- Bi4Ir4SSe3 (R3): HSE lowest zone-center optical phonon frequency (negative if imaginary) 84.52 cm-1
- O2Se (Pmc2_1): r²SCAN+D3(BJ) lowest zone-center optical phonon frequency (negative if imaginary) 45.87 cm-1
- InN2Sc (I4_1/amd): GGA-PBEsol lowest zone-center optical phonon frequency (negative if imaginary) 141.5 cm-1, relative permittivity ε_r (electronic contribution, averaged over directions) 9.489, mean long-wavelength refractive index 3.080
- AgAs2In3S2 (P-4m2), under an applied pressure of 4.5 GPa: DFT-LDA lowest zone-center optical phonon frequency (negative if imaginary) 10.26 cm-1
- In4NP2Sb (P-4m2): HSE03 lowest zone-center optical phonon frequency (negative if imaginary) 40.00 cm-1
- AgAl2C2Cl8CuO2 (P1), -1.5% uniaxial strain parallel to [010]: rVV10 lowest zone-center optical phonon frequency (negative if imaginary) 27.30 cm-1
- CaMgPt2O6 (R3): r²SCAN lowest zone-center optical phonon frequency (negative if imaginary) 173.4 cm-1, relative permittivity ε_r (electronic contribution, averaged over directions) 9.221, mean long-wavelength refractive index 3.037
- C2LaRu (Amm2): GGA-PBEsol lowest zone-center optical phonon frequency (negative if imaginary) 116.8 cm-1, λ_ep 0.863, electron mean free path at 300 K 3.247 nm
- Cd2HfO6Sn (R3), (0001) plane strained biaxially by -1.5%: r²SCAN lowest zone-center optical phonon frequency (negative if imaginary) 88.05 cm-1, relative permittivity ε_r (electronic contribution, averaged over directions) 4.402, mean long-wavelength refractive index 2.098, birefringence Δn (n_e − n_o) -0.034
- MoO8SiY2 (I-4), (001) plane strained biaxially by +1.2%: GGA-PBEsol lowest zone-center optical phonon frequency (negative if imaginary) 96.57 cm-1, relative permittivity ε_r (electronic contribution, averaged over directions) 4.758, mean long-wavelength refractive index 2.181, birefringence Δn (n_e − n_o) -0.099
- Cd5OS4 (I-4m2): r²SCAN lowest zone-center optical phonon frequency (negative if imaginary) 38.04 cm-1, average lattice thermal conductivity at 300 K 6.451 W/m·K, lattice thermal conductivity κ_⊥ (normal to c) at 300 K 7.352 W/m·K, mean phonon thermal conductivity κ_ph at 300 K, excluding phonon-isotope scattering 6.654 W/m·K
- GeZr (Cmcm), at the lattice parameters of ZrSi: PET-OMAD-S (machine-learned potential) lowest zone-center optical phonon frequency (negative if imaginary) 114.3 cm-1
- CdPdScZn (F-43m): GGA-PBEsol lowest zone-center optical phonon frequency (negative if imaginary) 89.09 cm-1
- As4Ga3In2Sb (Cm): PET-MAD-S 1.6 (machine-learned potential) lowest zone-center optical phonon frequency (negative if imaginary) 51.53 cm-1
- MoNbTaW (I4/mmm), (001) plane strained biaxially by -1.5%: HSE lowest zone-center optical phonon frequency (negative if imaginary) 119.8 cm-1
- Au6Hg2Pt3Zn (Cmm2), (100) plane strained biaxially by -1%: PET-OMat-S (machine-learned potential) lowest zone-center optical phonon frequency (negative if imaginary) 40.68 cm-1
- F6KRhSr (P312): r²SCAN+D3(BJ)-ATM lowest zone-center optical phonon frequency (negative if imaginary) -63.73 cm-1, relative permittivity ε_r (electronic contribution, averaged over directions) 2.289, mean long-wavelength refractive index 1.513, birefringence Δn (n_e − n_o) -0.018
- F6LaPbRb (P3): r²SCAN lowest zone-center optical phonon frequency (negative if imaginary) 29.10 cm-1, relative permittivity ε_r (electronic contribution, averaged over directions) 2.758, mean long-wavelength refractive index 1.661, birefringence Δn (n_e − n_o) 0.027
- KSnFI2 (P21/m), +1.5% biaxial strain in the (001) plane: SevenNet-l3i5+D3(BJ) (machine-learned potential) (remark: doubtful: it relaxed to a cell whose proportions differ from the given one's by over 8%) lowest zone-center optical phonon frequency (negative if imaginary) 34.86 cm-1
- Ba2Se3 (I4_1md): SOGGA lowest zone-center optical phonon frequency (negative if imaginary) 32.87 cm-1
- Ni2PdW (I-4m2): GGA-PBEsol lowest zone-center optical phonon frequency (negative if imaginary) 153.6 cm-1
- PtNi7 (Fm-3m): r²SCAN lowest zone-center optical phonon frequency (negative if imaginary) 114.4 cm-1
- Ca2FP (Pmmn), (001) plane strained biaxially by +1%: MACE-MPA-0 (machine-learned potential) lowest zone-center optical phonon frequency (negative if imaginary) 88.84 cm-1
- BaMg2P4Sr3 (Cm): r²SCAN lowest zone-center optical phonon frequency (negative if imaginary) 76.37 cm-1, relative permittivity ε_r (electronic contribution, averaged over directions) 7.073, mean long-wavelength refractive index 2.659